Crystal; Symmetry; System; Theory; Remark; Result; measured
BrGeI2Rb; #8; -; DFT (PBEsol); -; calculated band gap 0.71 eV; -
Ba2O6SnTa; #123; -; DFT (PBEsol); -; density of states within about 0.4 eV of the Fermi level 0.151 states/eV per atom; -
magnesia; -; -; SevenNet-0 (machine-learned potential); doubtful: it includes the strain energy of another functional's geometry; formation energy -2.72 eV per atom; formation enthalpy = -143.9 kcal/mol (rock salt)
wurtzite boron arsenide; -; -; DFT (r2SCAN); -; formation energy -0.10 eV per atom; -
ordered ZrGe0.5Si0.5O4; #115; -; DFT (LDA); -; volume 24.1 Å³ per atom; -
moissanite-6H (silicon carbide); -; -; DFT (LDA); -; calculated smallest direct gap 3.094 eV; SiC (cubic, F-43m): smallest direct gap = 6.0 eV (300 K)
ordered Ga0.2Al0.8As; #44; -; MACE-MPA-0+D3(BJ) (machine-learned potential); -; formation energy -0.41 eV per atom; -
Sr2HfMnO6; P4/mmm; -2.4% biaxial strain in the (001) plane; DFT (PBEsol); not the ground state; calculated band gap 0.00 eV; -